Task: estimate the HSE12 result for rock salt PbSe [Fm-3m] (-2.4% biaxial strain in the (110) plane).
Answer: calculated band gap 0.57 eV
Experimentally, unstrained PbSe (cubic, Fm-3m) has a band gap of 0.28 eV (298 K).

Task: estimate the TPSSh result for tetragonal K2BaTa2O7 [I4/mmm] (at 16 GPa).
Answer: calculated band gap 3.09 eV

Q: What does PBEsol give for tetragonal MgPt4PdSb [P4/mmm]?
A: The calculated band gap is 0.00 eV.

Q: What does HISS give for cubic Zr2MoAu [Fm-3m] (+3% biaxial strain in the (001) plane)?
A: The calculated band gap is 0.00 eV.

Q: What does HSE06 give for tetragonal Sc3ZrCu2 [P4/mmm] (-1.2% biaxial strain in the (001) plane)?
A: The calculated band gap is 0.00 eV.

Task: estimate the GW (G0W0 from r2SCAN) result for BaHfBi2O8 [C2/m].
Answer: calculated band gap 2.01 eV

Q: What does HSE06 give for Zr3C2 [P-3m1] (-1.5% biaxial strain in the (11-20) plane)?
A: The calculated band gap is 0.00 eV.

Task: estimate the AM05 result for tetragonal CaY2Pt3 [P4/mmm] (on the lattice of CaSc2Pt3).
Answer: calculated band gap 0.00 eV